Calculated properties

Formula, Space group, Theory, Result, measured
monoclinic TiSi₃O₈, C2, PBE, crystal density 2.066 g/cm3; nearest-neighbor distance averaged over all atoms 1.653 Å; a-axis lattice constant 7.383 Å; b 7.628 Å; lattice constant c 7.424 Å; β (conventional cell) 90.02 deg, -
L12 Pt₃Zn, Pm3̄m, PBEsol, crystal density 18.56 g/cm3; nearest-neighbor distance averaged over all atoms 2.740 Å; a-axis lattice constant 3.875 Å; mean bond length between the Zn site and its 12 nearest neighbours 2.740 Å, "a = 3.89 Å (L1_2, stable below about 800 C)"
orthorhombic SrTiO₃, Amm2, PBE, crystal density 4.965 g/cm3; nearest-neighbor distance averaged over all atoms 2.057 Å; a-axis lattice constant 3.923 Å; b 5.582 Å; lattice constant c 5.603 Å; mean bond length between the Sr site and its 5 nearest neighbours 2.716 Å, "SrTiO3 (Pm-3m): density 5.1 g/cm³ (synthetic, specific gravity)"
monoclinic TaTiO₄, P2₁/c, PBE, crystal density 7.667 g/cm3; nearest-neighbor distance averaged over all atoms 2.016 Å; a-axis lattice constant 5.020 Å; b 5.016 Å; lattice constant c 5.044 Å; β (conventional cell) 93.04 deg, -
Fe2RuGa, Fm-3m, PBEsol, crystal density 9.481 g/cm3; nearest-neighbor distance averaged over all atoms 2.523 Å; a-axis lattice constant 5.828 Å; mean bond length between the Ru site and its 8 nearest neighbours 2.523 Å, -
orthorhombic ordered Al₀.₅Ga₀.₅As, Pmn2₁, PBEsol, crystal density 4.452 g/cm3; nearest-neighbor distance averaged over all atoms 2.458 Å, -
orthorhombic Pb₂LaVO₆, Pmm2, PBEsol, crystal density 7.078 g/cm3; nearest-neighbor distance averaged over all atoms 2.017 Å; a-axis lattice constant 3.894 Å; b 7.582 Å; lattice constant c 5.564 Å; mean bond length between the La site and its 5 nearest neighbours 2.314 Å, -
Cu2TlS2, I4/mmm, PBEsol, crystal density 7.221 g/cm3; nearest-neighbor distance averaged over all atoms 2.505 Å; a-axis lattice constant 3.695 Å; lattice constant c 13.32 Å; mean bond length between the Cu site and its 4 nearest neighbours 2.319 Å, "a = 3.777, c = 13.379 Å"